At the GLLB-SC level, Hf2TiSiO8 in Cmm2 (biaxial ε∥ = -1%, (001) plane) shows a hole mass (harmonic mean over directions) of 2.220 m_e.

At the WC level, LiSr2AuO4 in P4/mmm (-1% biaxial strain in the (001) plane) shows a hole mass (harmonic mean over directions) of 1.272 m_e.

According to SOGGA, AgCuAl2S4 in I-42m (external pressure of 15 GPa) has a hole mass (harmonic mean over directions) of 0.522 m_e.

According to rVV10, C4H9PO4Se in Pc has a hole mass (harmonic mean over directions) of 1.436 m_e.

At the HSE06 level, cubic potassium cadmium fluoride in Pm-3m (remark: doubtful) shows a hole mass (harmonic mean over directions) of 1.001 m_e.

According to GFN1-xTB (tight binding), a freestanding sheet of WMo2S6 has a hole mass (harmonic mean over directions) of 1.455 m_e.

According to LDA, WMoAs2Br2 in P3m1 (biaxial ε∥ = +2%, (0001) plane) has a hole mass (harmonic mean over directions) of 2.410 m_e, an energy relative to the unstrained cell of 9.178 meV/atom and a mean in-plane stress, positive in tension of 3.814 GPa.

Experiment gives NiTiO3 (R-3) an ordered moment of 2.3 μB (for Ni, neutron diffraction). According to HSE06, ilmenite-type nickel titanate has a hole mass (harmonic mean over directions) of 1.346 m_e and a largest spin moment on one atom of 1.720 μB.